First-principles data

Within PBEsol, La2Pt4GaAl3 [P-4m2] is found to have a volume of 19 Å³/atom.